First-principles data

When the aqueous conversion of [NbOF3(OH)2]²⁻ (octahedral, singlet) to [NbO2F3]²⁻ (trigonal bipyramidal, singlet) (balanced by liquid water) is calculated with LC-ωPBE-D3(BJ)/SMD//B3LYP-D4 with no outer waters (remark: not checked against measurements), the standard-state Gibbs free energy change (25 °C) is 8.4 kJ mol⁻¹.
We ran HSE06 on r²SCAN geometries on an O atom (neighbours Ga at 1.81 Å (which has 4 O), Zn at 1.91 Å (4 O), In at 2.13 Å (5 O); 2.66 Å from the defect) at interstitial H (charge -1; as H on metal; nearest metals In at 1.8 Å, Zn at 2.7 Å, Zn at 2.7 Å, Ga at 2.9 Å and Ga at 3.3 Å) in low-density a-InGaZnO4 (ρ = 5.24 g/cm³) (remark: such values missed their lab check; a learned potential made the glass; usually not the lowest form at this charge) and found that its ¹⁷O C_Q is 4.91 MHz and its EFG asymmetry parameter η is 0.70.
We ran transition-state theory on optB88-vdW//r²SCAN+rVV10 on the reaction N-H* + Ru(tmm)(CO)3 → N-Ru(CO)3(tmm·H)* (Ru(tmm)(CO)3 = tricarbonyl(trimethylenemethane)ruthenium) at a full inhibitor layer of 1,2,4-triazole (bound by triazole + NH2* → C2H2N3* + NH3; 3.4 per nm²), less one molecule per cell, on NH2/NH-terminated amorphous Si3N4 (4.3 NH2/nm², 4.3 NH/nm²) (1.16 nm² cell, gas at 10 Pa) (remark: not checked against measurements; its edge-sharing tetrahedra may be unusually reactive; one patch of a glass that a learned potential made; the product can fall back, so it assumes a further step that takes 1 s; the slab has a lower form; with estimated vibrations) and found that its log10 of the net rate per site in s⁻¹ at 150 °C, ignoring competing reactions is -15.0, its log10 of the net rate per site in s⁻¹ at 250 °C, ignoring competing reactions is -14.7 and its log10 of the net rate per site in s⁻¹ at 350 °C, ignoring competing reactions is -14.5.
We ran r²SCAN ΔSCF on r²SCAN+rVV10 geometries on an F atom (in C2F3O; bonded to C; one of 3 alike) of reacted CF3COOH (split into OH (on Co and Si) and C2F3O (on Co and Si)) on (111)-oriented CoSi2 with a bare surface ending in the atomic planes Si, Co, Si (coverage 0.91 per nm²) (remark: not checked against measurements; other products may be lower) and found that its F 1s XPS chemical shift referenced to F bonded to C in the free CF3COOH molecule after addition of the adsorbate-free surface's work function is -2.14 eV, its initial-state contribution to the F 1s core-level shift relative to F bonded to C in gas-phase CF3COOH, with the work function of the adsorbate-free surface added is 0.19 eV and its final-state contribution to the F 1s core-level shift relative to F bonded to C in gas-phase CF3COOH, with the work function of the adsorbate-free surface added is -2.33 eV.
We ran HSE06-D3//r²SCAN+rVV10 on (benzene)(1,3-cyclohexadiene)ruthenium adsorbed on amorphous SiO2 with 4.1 F per nm² (coverage 0.69 per nm², intact) (remark: not checked against measurements; one small patch, and a learned potential made the glass; the surface is metastable, as it has a lower form) and found that its adsorption energy (negative if bound) is -0.79 eV.
We ran optB88-vdW//r²SCAN+rVV10 on MoCl5 adsorbed on a full inhibitor layer of 1,3-dimethylimidazol-2-ylidene (bound by IMe → C5H7N2* + ½ H2; 2.6 per nm²) on clean molybdenum (110) surface (1.54 nm² cell) (remark: not checked against measurements) and found that its molecular adsorption energy (negative if bound) is -3.02 eV.
When an ordered monolayer of the amine C10H6F17N (R-NH2 → RNH2*, R = 1H,1H,2H,2H-perfluorodecyl) on pristine m-WO3(001) (3.69 molecules per nm², 2 per cell) is calculated with rev-vdW-DF2 (remark: this kind of calculation missed its lab check; such tilts were far too large), the avg. tail tilt vs. surface normal is 18.5 °.
We ran r²SCAN + T-matrix and Boltzmann transport on N on P's site in zinc-blende InP (F-43m) (neutral, 1e20 defects/cm³) (remark: this method missed its lab check) and found that its lattice thermal conductivity at 300 K with defect scattering from the mass difference only is 61.2 W/mK and its lattice thermal conductivity at 300 K with defect scattering from force-constant changes only is 41.9 W/mK.
When 12.5 cat.% Gd + 6.25 cat.% Ce co-doped tetragonal Hf0.5Zr0.5O2 (P42/nmc) with compensating O vacancies on 3.12% of O sites (stress-free, one quasi-random Hf13Zr13Gd4Ce2O62 cell) is calculated with r²SCAN+rVV10 (remark: the tetragonal cell is distorted, and is tetragonal only on average; nearer to cubic than to tetragonal), the V/N_cation is 34.26 Å^3.
We ran LAK ΔSCF on r²SCAN geometries on an O atom (neighbours Ga at 1.83 Å (which has 4 O), Zn at 1.90 Å (3 O), Zn at 2.01 Å (4 O); 2.82 Å from the defect) at an O vacancy (charge 0; the missing O was bonded to 1 Ga and 3 Zn; nearest metals Zn at 1.5 Å, Ga at 1.7 Å, Zn at 2.0 Å, Zn at 3.1 Å and Zn at 3.2 Å) in amorphous gallium zinc oxide with an atomic Ga:Zn ratio of 1:2 (remark: not checked against measurements; a learned potential made the glass) and found that its O 1s chemical shift in binding energy, referenced to the average of all O sites in the defect-free film is -0.96 eV.
When (Mg, Ti)-codoped AlN in the rocksalt structure (25% and 25% of cation sites, respectively) (stress-free, one quasi-random Al24Mg12Ti12N48 cell) is calculated with r²SCAN+rVV10, the mean net Bader charge of Al is 2.53 e, the mean net Bader charge of Ti is 2.09 e, the mean net Bader charge of Mg is 1.71 e and the mean net Bader charge of N is -2.22 e.
We ran r²SCAN+rVV10 with HSE06 band edges on a substitutional As impurity at the Mo site in 2H-MoTe2 (P6_3/mmc, No. 194) (remark: such peaks were too low in GaN; this method missed its lab check on levels) and found that its emission maximum assuming radiative hole capture by a center of charge -1 is 0.62 eV.
When the reaction PH3(g) → PH2* + H* (dissociative adsorption) at neighbouring atoms of two dimers in one row (bare Ge and bare Ge) on clean Ge(001)-(2×1) surface (2.56 nm² cell) is calculated with r²SCAN+rVV10, the transition-state interatomic distance of the P–Ge bond made in the reaction is 2.35 Å, the transition-state interatomic distance of the H–Ge bond made in the reaction is 1.80 Å, the d(P–H) at the TS (bond cleaved) is 1.81 Å and the minimum possible magnitude of the imaginary frequency at the saddle point is 880 cm-1.
We ran PBE0-D3(BJ)//ωB97X-D3(BJ) on gaseous AsCl2(NCO) (name: dichloro(isocyanato)arsine) (remark: not checked against measurements) and found that its vertical IE is 10.86 eV, its adiabatic IP is 10.09 eV, its EA_v is 0.18 eV, its adiabatic electron affinity EA_ad is 1.90 eV and its anion vertical detachment energy is 3.75 eV.
We ran scalar-relativistic PBE0 on the isolated neutral Mn–Hf diatomic system (lowest electronic state found, relative to the separate atoms) (remark: not checked against measurements) and found that its interaction energy at a separation of 0.7 Å is 650.3 eV, its interaction energy at a separation of 0.8 Å is 360.6 eV and its interaction energy at a separation of 0.9 Å is 204.7 eV.
When the formation of adsorbed Cp and SiCl3 from adsorbed cyclo[CH(SiCl3)CHCHCHCH] on silicon-terminated hexagonal MoSi2(10-11) is calculated with r²SCAN+rVV10//rev-vdW-DF2 (remark: the same calculation in rev-vdW-DF2 missed its lab check), the ETS − EIS, with the adsorbed reactant as initial state is 2.24 eV and the transition-state energy referenced to the vapor-phase reactant is 0.68 eV.
When gaseous NiBr⁻ (triplet, anion of: nickel monobromide) is calculated with B2GP-PLYP-D3(BJ)//ωB97X-D3(BJ) (remark: the singlet is spin-contaminated, so the true gap is probably about twice this; a ground state's spin is unsure; an electronic state is unsure), the E(singlet) − E(triplet) is -0.55 eV.
We ran PBEsol on r²SCAN+rVV10 geometries on a free-standing (100) film of 4 cation layers cut from cubic (Fm-3m) HfO2 (bare) (remark: not checked against measurements) and found that its relative energy of the parent bulk polymorph, referenced to bulk monoclinic P21/c is 203.4 meV per cation.
When an In atom (bonded to 6 O; 2.86 Å from the defect) at interstitial H (charge -1; as a hydroxyl; nearest metals Ga at 2.4 Å, In at 2.6 Å, In at 2.6 Å, In at 2.6 Å and In at 2.9 Å) in amorphous 2:2:1 indium-gallium-zinc oxide is calculated with r2SCAN (remark: not checked against measurements; a learned potential made the glass; it may ionize in a larger cell; metals trap two of the electrons, and in HSE06 such forms are almost never as stable as charge +1; without the cell's charged background, about 0.2 eV higher per unit of positive charge; with the core hole its sign may differ), the initial-state In 1s core-level binding energy shift relative to the In average in the defect-free film is -0.34 eV and the initial-state chemical shift of the In 1s XPS binding energy from the same atom's defect-free value is 0.04 eV.
When an N atom (bonded to 2 C and Si) of intact adsorbed trimethyl(pyrrolidino)silane on Ru(0001) surface with a 1/4 ML p(2×2) oxygen adlayer in hcp hollow sites (coverage 0.99 per nm²) is calculated with r²SCAN ΔSCF on r²SCAN+rVV10 geometries (remark: not checked against measurements), the core-level N 1s binding-energy shift (relative to N bonded to 2 C and Si in gaseous SiMe3(NC4H8), after adding the adsorbate-free surface's work function) is -0.08 eV, the initial-state part of the N 1s shift (relative to N bonded to 2 C and Si in gaseous SiMe3(NC4H8), after adding the adsorbate-free surface's work function) is 2.05 eV and the final-state (screening) part of the N 1s shift (relative to N bonded to 2 C and Si in gaseous SiMe3(NC4H8), after adding the adsorbate-free surface's work function) is -2.13 eV.
We ran LAK ΔSCF on r²SCAN geometries on a Zn atom (neighbours O at 1.91, 1.96 and 1.99 Å; H at 1.69 Å; nearest metal Zn at 2.87 Å; 1.69 Å from the defect) at interstitial H (charge -1; as H on metal; nearest metals Zn at 1.7 Å, Zn at 1.7 Å, Zn at 2.7 Å, In at 2.9 Å and Zn at 3.0 Å) in amorphous In-Ga-Zn oxide (In:Ga:Zn = 1:1:2) (remark: not checked against measurements; a learned potential made the glass; usually not the lowest form at this charge; without the cell's charged background, about 0.2 eV higher per unit of positive charge) and found that its Zn 2p chemical shift in binding energy, referenced to the average of all Zn sites in the defect-free film is -0.12 eV.
When a vacancy of S in free-standing monolayer WS2 (2H) under 2% biaxial compression is calculated with r²SCAN+rVV10, the stable charge state at midgap Fermi level is 0.00 e.
When the gas-phase ion-pair formation e⁻ + TeH(OSiMe3) → TeH⁻ + OSiMe3⁺ (rearranged) + e⁻ is calculated with PBE0-D3(BJ)//ωB97X-D3(BJ) (remark: not checked against measurements), the thermochemical threshold Eth(0 K) is 6.58 eV.
We ran r²SCAN-D4//PBE0-D3(BJ) on the gas-phase reaction BMe3(PMe3) → BMe3 + PMe3 (remark: this method missed its lab check) and found that its enthalpy of bond dissociation at 298 K is 76.3 kJ mol⁻¹.
We ran r2SCAN on near-interface V_O in a HfO2/SiO2/Si(001) heterostructure (0.2 Å into the Si from interface 4, the lower (001) face of Si against SiO2, at a site bonded to 2 Si) (remark: one site in one model; the same calculation in HSE06 missed its lab check) and found that its disproportionation energy U_eff for 2 D^q → D^(q+1) + D^(q−1), q = -1 is -1.25 eV.
When gas-phase negative ion formation via e⁻ + NiOBr → NiO⁻ + Br is calculated with B2GP-PLYP-D3(BJ)//ωB97X-D3(BJ) (remark: not checked against measurements; a ground state's spin is unsure), the thermochemical threshold Eth(0 K) is 1.24 eV.
We ran PBEsol on Ru lattice sites left vacant at random in cubic RuSi (Pm-3m, No. 221) (2.8 per 100 lattice sites, or 6% of the Ru sites) and found that its rms displacement u_rms of atoms from their lattice sites is 0.06 Å and its largest principal strain against the perfect crystal at equal volume (in any cell, uncertain by up to 2 points) is 0.1 %.
When O on an outer site of N in free-standing monolayer WSi2N4 is calculated with HSE06 (remark: one charge is never the lowest in HSE06 (negative U); such values missed their lab check), the donor level (+/0) above Ev is 2.11 eV, the donor level (+/0) below Ec is 0.52 eV, the vacuum-aligned ε(+1/0) is -3.37 eV, the acceptor level (0/−) above Ev is 1.83 eV, the acceptor level (0/−) below Ec is 0.81 eV and the vacuum-aligned ε(0/-1) is -3.65 eV.
We ran HSE06 on Si on Ga's site next to a vacancy of As in zinc-blende GaAs (F-43m) (net spin 1 μB at charge +1 and 0 μB at charge 0) (remark: one charge is never the lowest (negative U)) and found that its total mass-weighted distortion ΔQ (+1/0) is 2.76 amu^½ Å and its maximum displacement of any atom between the q = +1 and q = 0 geometries is 0.26 Å.
We ran r²SCAN-D4//ωB97X-D3(BJ) on the dissociation of an isolated BCl2I molecule into BClI and Cl⁻ upon capture of a free electron (remark: not checked against measurements) and found that its thermochemical threshold Eth(0 K) is 1.29 eV.
We ran HSE06 ΔSCF on r²SCAN+rVV10 geometries on a C atom (bonded to 3 H and C) of intact adsorbed Pt(MeCp)Me3 on adsorbate-free Si(100) with buckled Si-Si dimers in a p(2×2) arrangement (coverage 0.85 per nm²) (remark: not checked against measurements; partly dissociated, with a bond stretched by over 18%; at best metastable, as a reacted form is lower) and found that its core-level C 1s binding-energy shift (relative to C bonded to 3 H and C in gaseous Pt(MeCp)Me3) is -0.68 eV.
We ran r²SCAN+rVV10 on the reaction AlCl2* + F* + SiCl4(g) → AlCl3* + SiFCl3(g) at a top Al atom (originally bonded to 4 F and 2 O) on AlOF in amorphous form (in a rebuilt form of the surface, 1.39 nm² cell) (remark: not checked against measurements; a state may be metastable; one site of one small amorphous model) and found that its ΔE of ligand uptake is 0.27 eV.